{"compound": "amorphous Ga2O3 (a-Ga2O3)", "system": "Ga atom (with a share of the trapped electrons; neighbours O at 1.89, 1.91 and 1.93 Å; nearest metal Ga at 2.37 Å; 3.17 Å from the defect) at interstitial H (charge -1; as a hydroxyl; nearest metals Ga at 2.4 Å, Ga at 2.7 Å, Ga at 2.8 Å, Ga at 2.9 Å and Ga at 3.1 Å)", "method": "HSE06 ΔSCF on r2SCAN geometries", "remark": "not checked against measurements; a learned potential made the glass; metals trap two of the electrons, and in HSE06 such forms are almost never as stable as charge +1; without the cell's charged background, about 0.2 eV higher per unit of positive charge", "E_B(Ga 2p) − ⟨E_B(Ga 2p, defect-free film)⟩ [eV]": -0.70}